Task: estimate the r²SCAN result for chalcopyrite AlCuTe₂ (-1.6% uniaxial strain along [100]).
Answer: energy relative to the unstrained cell 1.079 meV/atom and uniaxial stress, positive in tension -0.759 GPa

Task: estimate the PET-MAD-S 1.6 (machine-learned potential) result for SnGeSc4Te8 [R3m].
Answer: bulk modulus 41 GPa